a-InGaZnO4 at a low density of 4.75 g/cm³, O vacancy holding one H (charge 0; as H on metal; the missing O was bonded to 1 In, 1 Ga and 1 Zn; nearest metals In at 1.7 Å, Zn at 2.2 Å, Zn at 3.2 Å, In at 3.4 Å and Ga at 3.4 Å) / HSE06 on r²SCAN geometries (remark: not checked against measurements; a learned potential made the glass; this form is never the stable one in HSE06) / overall ESR hyperfine broadening from In, Ga and H nuclei (standard deviation σ): 597.3 mT / root-mean-square width of the entire electron spin resonance spectrum arising from indium, gallium and hydrogen hyperfine interactions (neglecting the nucleus that broadens it most): 12.0 mT / PR_spin (fraction of cell, ≈170 atoms): 0.021